First-principles data

## reaction Rh(EtCp)(cod)* → Rh(cod)* + (EtCp)* on Rh(111) precovered with 7.6 O per nm², 1.57 nm² cell, cod: 1,5-cyclooctadiene
harmonic transition-state theory on optB88-vdW//rev-vdW-DF2 results
remark: the same calculation in rev-vdW-DF2 missed its lab check on clean surfaces' barriers; the layer has a lower arrangement that the search missed; the layer rearranges into a higher form than its reference, and a lower one may exist; the search may have missed a lower arrangement of the layer; any barrier to entering the layer is left out; the saddle is mainly another motion than the bond's breaking; may be too fast, as any rise to the separated fragments isn't counted
log10 of the reactive sticking probability at 300 °C, assuming no blocking by the layer: -3.7

## Cl-doped amorphous Ga-Zn-O (one Cl_O, Ga:Zn = 1:2), mean over sites
HISS results
remark: a learned potential made the glass; not checked against measurements; some of its traps are shallow in r2SCAN, and may ionise in a larger cell
trap depth Ec − Et (1+/1-): -0.10 eV

## cubic Y2O3 (Ia-3), N on O's site next to Si on Y's site, charge -1, spin 1/2, on the Y site with 6 O at a mean 2.28 Å, about C1 symmetry, nucleus: N with 1 Si at 1.74 Å and 3 Y at 2.41 to 2.47 Å, part of the defect, 4.38 Å from the atom with the most spin
HSE06 results
remark: this charge is never the stable one
smallest-magnitude principal value of the ¹⁴N hyperfine tensor: 0.87 MHz
¹⁴N A-tensor eigenvalue of intermediate magnitude: 0.90 MHz
largest-magnitude principal component of the nitrogen-14 hyperfine interaction: 1.15 MHz
core-polarization contribution to the ¹⁴N isotropic hyperfine coupling constant: -0.02 MHz

## reactant complex of the gas-phase protolysis Ir(CH2CHCHCH2)Cp + HCOOH → Ir(CH2CHCHCH2)(HCOO) + CpH, singlet
ωB97X-D3(BJ) results
hydrogen–carbon distance for the bond that the reaction forms: 2.66 Å
Mayer bond index of the H-C bond that the reaction creates: 0.03

## transition state for S diffusion into Si-terminated PtSi(011), axes b < a < c, 1.3 S atoms/nm², between its most stable site on the surface and that up to 2.37 Å deep
rev-vdW-DF2 results
remark: the saddle leads to a state with a displaced host atom
perpendicular height of sulfur measured from the outermost atoms of the clean surface: -1.41 Å
S–Si nearest-neighbour distance: 2.14 Å
S–Pt nearest-neighbour distance: 2.31 Å
AIM atomic charge q_S: -0.70 e

## InGaZnO4 (amorphous, quench rate = 3 K/ps), H atom (of a hydroxyl; nearest O at 0.983 and 1.95 Å; its O has Ga at 1.84 Å (which has 4 O), Zn at 2.02 Å (5 O)) at interstitial H (charge +1; as a hydroxyl; nearest metals Ga at 2.4 Å, Zn at 2.5 Å, In at 2.9 Å, Zn at 3.0 Å and Ga at 3.3 Å)
LAK on r²SCAN geometries results
remark: such values missed their lab check, which had only other elements; a learned potential made the glass
NQCC C_Q for ²H: 0.237 MHz
asymmetry parameter of the nuclear quadrupole interaction: 0.10

## hydroxylated wurtzite ZnO(10-10) with 3.0 terminal OH, 3.0 bridging OH and 3.0 H2O per nm², reaction O-H* + SiCl4 → O-SiCl3* + HCl (first ligand exchange), 1.34 nm² cell
ωB97M-V//r²SCAN+rVV10 results
remark: r2SCAN+rVV10 missed its lab check on barriers; a barrierless path may exist; a higher saddle may lie on the way; a lower path may exist; the saddle covers only part of the step
activation barrier relative to an intermediate: 1.96 eV
ETS − E(separated reactants): 0.35 eV
reverse activation energy from an intermediate: 1.46 eV

## germanium (Ge), boron at a substitutional site paired with sulfur at a substitutional site (B_Ge–S_Ge), at the measured lattice, charge +1, C3v symmetry, local vibrational mode: the highest of 2, 2-fold degenerate
r2SCAN results
mode kinetic energy fraction on the defect B: 0.92
fraction of the mode's kinetic energy on a Ge atom 2.09 Å from the defect's B atom (largest fraction among 3 such atoms): 0.03
squared amplitude of the normalized mass-weighted eigenvector on a Ge atom 2.09 Å from the defect B, 2nd largest of 3 such values: 0.03
kinetic energy fraction of the mode localised on the 3rd largest contributor of the 3 Ge neighbours at 2.09 Å from the defect B: 0.03

## Q³ α-cristobalite SiO2(101) surface (4.9 SiOH nm⁻²), band of the torsion of OH bonded to Si (one mode per cell) at the reacting site after the step O-H* + Hf(NEt2)4 → O-Hf(NEt2)3* + HNEt2, 1.6 nm² cell
rev-vdW-DF2 results
remark: such values missed their lab check in r2SCAN+rVV10; the product may have lower forms
harmonic frequency: 969 cm⁻¹

## H-terminated Si(110) (one H per surface Si) after addition of 1.6 HF per nm², recoil ejection of SiHF2 from the surface, kick along the outward normal to the group SiHF2 as a whole, which has 1 Si-Si bond to the surface and whose Si lies 0.91 Å below the highest atom, 1.25 nm² cell at 0 K
r2SCAN results
remark: Bader's method divides the host's own bonds unreliably
atoms-in-molecules (AIM) charge on the kicked Si before the impulse: 2.10 e
pre-recoil average Bader net charge of the silicon atoms bonded to it: 0.70 e

## amorphous HfO2 with 6.7 F atoms/nm², F atom (bonded to B, and to Hf of the surface; one of 2 alike) of intact adsorbed BF3, coverage 0.84 per nm²
r²SCAN ΔSCF on r²SCAN+rVV10 geometries results
remark: its lab check passed, but had no case like this; one small patch, and a learned potential made the glass; the surface is metastable, as it has a lower form
EB(F 1s) (adsorbate-free surface E_vac = 0, calibrated to one experimental line): 691.92 eV

## amorphous ternary oxide containing gallium and zinc in a mole ratio of 1 to 5, O atom (bonded to 2 Ga and 1 Zn; 3.04 Å from the defect) at interstitial H (charge -1; as a hydroxyl; nearest metals Ga at 2.4 Å, Zn at 2.4 Å, Zn at 2.8 Å, Zn at 3.0 Å and Zn at 3.1 Å)
LAK on r²SCAN geometries results
remark: such values missed their lab check; a learned potential made the glass; metals trap two of the electrons, and in HSE06 such forms are almost never as stable as charge +1; includes a lasting rearrangement of the glass
¹⁷O C_Q: 4.08 MHz

## hydrogen interstitial (H_i) in amorphous In-Sb oxide with In:Sb = 5:1, mean over sites
DD-PBE0 + transition-state theory with r²SCAN prefactors results
remark: a learned potential made the glass; not checked against measurements; only 4 of 12 sites gave a value; a larger cell would probably lower r2SCAN's barrier at most sites
log₁₀ Γ (Γ in s⁻¹), minimum-barrier hop from metal-bonded H to hydroxyl, charge -1, T = 100 °C: 4.6
log₁₀ Γ (Γ in s⁻¹), minimum-barrier hop from metal-bonded H to hydroxyl, charge -1, T = 250 °C: 7.0
log₁₀ Γ (Γ in s⁻¹), minimum-barrier hop from metal-bonded H to hydroxyl, charge -1, T = 400 °C: 8.4

## α-aluminium oxide, beryllium on the aluminum site (Be_Al), net spin 2 μB at charge +1 and 1 μB at charge 0
DD-r²SCAN results
remark: such barriers missed their lab check, and real ones can be far lower
Marcus activation energy for hole capture by the defect in charge state 0: 0.02 eV

## Si substituting for Ru in amorphous Ru50Zr50, mean over sites
RPBE on r²SCAN geometries results
remark: not checked against measurements; a learned potential made the glass
site-substitution energy against elemental bulk Si and Ru: -0.95 eV

## the reaction Si3H8* → SiH3SiHSiH3* + H* on Si-terminated NbSi2(10-12) precovered with 5.2 I per nm², 1.53 nm² cell
harmonic transition-state theory on rev-vdW-DF2 results
remark: this method missed its lab check on clean surfaces' barriers; the layer rearranges into a higher form than its reference, and a lower one may exist; any barrier to entering the layer is left out
log10 of the reactive sticking probability at 300 °C, assuming no blocking by the layer: -4.0

## anatase (titania), fluorine on the oxygen site paired with nitrogen on the oxygen site (F_O–N_O), charge +1, spin 1/2, about Cs symmetry, nucleus: O with 3 Ti at 1.91 to 2.00 Å, 2.75 Å from the atom with the most spin, mean of 2 alike
DD-PBE0 on HSE06 geometries results
remark: this charge is never the stable one
¹⁷O hyperfine coupling (Axx + Ayy + Azz)/3: -10.6 MHz
¹⁷O anisotropic hfi parameter (A∥ − a)/2: -6.28 MHz
CQ(¹⁷O): 0.89 MHz
Voronoi spin population of the atom: 0.038 electrons

## bare Ru(0001), C atom (bonded to H, O and 2 C; C-O 1.43 Å, C-C 1.51 to 1.52 Å; one of 3 alike) of intact adsorbed Hf(OiPr)4, coverage 0.63 per nm²
RPBE ΔSCF on r²SCAN+rVV10 geometries results
remark: not checked against measurements
core-level C 1s binding-energy shift (relative to C bonded to H, O and 2 C in gaseous Hf(OiPr)4, after adding the adsorbate-free surface's work function): -0.58 eV

## beta-gallia, carbon on the oxygen site paired with lithium on the gallium site (C_O–Li_Ga), charge +2, at a 6-fold site of Ga, 3-fold site of O and a 4-fold site of O, C1 symmetry, local vibrational mode: the 2nd highest of 3, mainly a stretch of O-C
HSE06 at r²SCAN's lattice results
remark: its lab check passed, but had no case like this; the structure may be metastable in r2SCAN
harmonic vibrational frequency: 1343 cm⁻¹

## AlN(10-10) (clean surface), O atom (in C12H10Co2O6; bonded to C, and to Al of the surface; O-C 1.28 Å, O-surface Al 1.88 Å; one of 3 alike) of reacted dicobalt hexacarbonyl tert-butylacetylene (rearranged), coverage 0.59 per nm²
r²SCAN ΔSCF on r²SCAN+rVV10 geometries results
remark: its lab check passed, but had no case like this; other products may be lower
EB(O 1s) (adsorbate-free surface E_vac = 0, calibrated to one experimental line): 536.99 eV

## a shorted capacitor of polar (Pca21) ZrO2 (111) between Ru(0001) electrodes, 6 cation planes thick, hcp Ru strained to fit the film, abrupt single-domain model, polarization counted from cubic fluorite, with 1 O added for each outermost cation at its top interface, polarized away from the top interface
r²SCAN+rVV10 results
remark: not checked against measurements
Pz(film center)/Pz(bulk): 73 %

## Ni3Al (Pm-3m), antisite disorder, long-range order parameter 0.74, where 1 is ordered and 0 random, begun with parallel moments
PBEsol results
typical nearest-neighbor distance d(Al–Al): 2.65 Å
typical nearest-neighbor distance from Al to Ni: 2.42 Å
typical nearest-neighbor distance d(Ni–Ni): 2.45 Å

## orthorhombic GaPtSc (Pnma)
HSE06 results
remark: not checked against measurements
(ρ₀λ)_a, constant mean free path: 9.86 ×10⁻¹⁶ Ω m²
resistivity–mean free path product for transport along b, constant-λ approximation: 14.4 ×10⁻¹⁶ Ω m²
(ρ₀λ)_c, constant mean free path: 22.3 ×10⁻¹⁶ Ω m²
direction-averaged ρ₀λ product (constant mean free path approximation): 13.9 ×10⁻¹⁶ Ω m²

## vacant O site near the junction of SiO2 with the (001) surface of Ge, 0.5 Å into the amorphous SiO2 from interface 1, total charge 0, reaction: Si-Ge + H2 → Si-H + H-Ge
HSE06 results
remark: one path at one site in one model; an end point may not be fully relaxed; may include a change elsewhere in the stack; the path dips below its start; the reactants have a lower arrangement; not checked against measurements
reaction energy: -0.70 eV